First-principles data

| compound | case | functional | remark | ΔE_B(O 1s, initial state) with respect to the pristine-film O average [eV] | O 1s BE shift (initial state only, same atom, defective minus pristine) [eV] |
|---|---|---|---|---|---|
| amorphous In-Ga oxide (In:Ga = 3:1) | O atom (bonded to 2 In and 1 Ga; 2.50 Å from the defect) at interstitial H (charge -1; as H on metal; nearest metals In at 1.8 Å, In at 2.3 Å, Ga at 2.4 Å, Ga at 2.6 Å and Ga at 2.9 Å) | DFT-r2SCAN | not checked against measurements; a learned potential made the glass; it may ionize in a larger cell; usually not the lowest form at this charge; without the cell's charged background, about 0.2 eV higher per unit of positive charge; with the core hole its sign may differ | -0.30 | -0.30 |